When HfMn4Nb5Ru2 (No. 107) (two widely spaced dopants) is calculated with TPSS, the DOS near EF (about ±0.4 eV) is 0.539 states/eV per atom.
We ran r²SCAN on an Al dopant on a Si site (Al_Si) (site 2 of 5) in CGe6Si5 (No. 25) (substitution level 1/20) and found that its DOS near EF (about ±0.4 eV) is 0.087 states/eV per atom.
When NbPt6Sn (P4/mmm) is calculated with HSE12s, the DOS near EF (about ±0.4 eV) is 0.439 states/eV per atom.
When a Cl dopant on a Te site (Cl_Te) in 1T-SiTe2 (substitution level 1/18) is calculated with HSE06+D3(BJ), the DOS near EF (about ±0.4 eV) is 0.231 states/eV per atom.